Simulation summary

[HISS] an O vacancy near the interface of amorphous Al2O3 on SnO(001), 3.8 Å into the amorphous Al2O3 from interface 2, at a site bonded to 3 Al (remark: one site in one model; one charge is only metastable; the same calculation in HSE06 missed its lab check): E(+1/0) − E_V, with E_V of SnO = -0.09 eV
[r2SCAN] amorphous multicomponent oxide with In, Ga and Zn cations in a mole ratio of 1:4:1, O atom (bonded to 1 In and 2 Ga at 1.85 to 2.11 Å), defect-free, quenched sample 3 (remark: such values missed their lab check; a learned potential made the glass): ¹⁷O quadrupolar coupling constant C_Q = 5.48 MHz, electric-field-gradient (EFG) asymmetry η = 0.25
[r2SCAN] indium zinc oxide (amorphous, 5 In per 1 Zn), In atom (bonded to 5 O; 3.64 Å from the defect) at an O vacancy (charge +2; the missing O was bonded to 3 In; nearest metals In at 1.9 Å, In at 2.1 Å, In at 3.0 Å, In at 3.6 Å and In at 3.7 Å) (remark: not checked against measurements; a learned potential made the glass; includes a lasting rearrangement of the glass; without the cell's charged background, about 0.2 eV higher per unit of positive charge; with the core hole its sign may differ): initial-state In 1s binding energy relative to the average for indium in the defect-free film = 0.46 eV, In 1s binding energy shift in the initial-state approximation, relative to the same atom without the defect = 0.13 eV
[DD-PBE0 on HSE06 geometries] wurtzite AlN (P63mc), B on Al's site next to Y on Al's site, charge +1, spin 1/2, about Cs symmetry, nucleus: Al with 4 N at 1.85 to 1.91 Å, 1.91 Å from the atom with the most spin, mean of 2 alike (remark: the isotropic part lacks core polarization): ²⁷Al Fermi contact coupling A_iso = -25.6 MHz, ²⁷Al anisotropic hyperfine constant b (A∥ = a + 2b) = 1.47 MHz
[PBEsol on HSE06 geometries] GaN, Cd-Si pair (Cd_{Ga}–Si_{Ga}), charge +1, spin 1/2, about C1 symmetry, nucleus: Ga with 4 N at 1.93 to 1.95 Å, 1.95 Å from the atom with the most spin, the higher in isotropic coupling's size of 2 such: nuclear quadrupole coupling constant (NQCC) of gallium-69 = 9.26 MHz, ∫(ρ↑ − ρ↓) dV over the atom's Voronoi cell = -0.001 electrons
[harmonic transition-state theory on rev-vdW-DF2] Al(C₂H₅)₂Cl(ads) → Al(C₂H₅)Cl(ads) + C₂H₅(ads) on Al-terminated ZrAl3-type ZrAl₃(110) (remark: this method missed its lab check on barriers; no saddle was found on the path): log10 of the forward rate constant in s⁻¹ at 200 °C = 12.9, log10 of the forward rate constant in s⁻¹ at 300 °C = 13.0, log10 of the forward rate constant in s⁻¹ at 400 °C = 13.0, log10 of the reverse rate coefficient in s⁻¹ per surface site at 300 °C, for unit coverages of the reacting species = 11.5, log10 γ at 300 °C, γ = reaction probability per gas-surface collision = 0.0
[HSE06 on r2SCAN+rVV10 geometries] wurtzite GaN co-doped with Sr (16.7% of cation sites) and Ge (16.7% of cation sites), stress-free, one quasi-random Ga32Sr8Ge8N48 cell, uniform polarization reversal through the layered hexagonal structure (remark: not checked against measurements): energy barrier for polarization reversal = 448.4 meV per formula unit
[r2SCAN] B₂Ta (P6/mmm), C in an interstitial position (Cᵢ), most stable site, C next to 2 B, host B displaced off the lattice sites, C taken from diamond (remark: not checked against measurements; the real crystal is probably full of vacancies, unlike this ideal one): solution energy E_sol excluding zero-point energy = 5.63 eV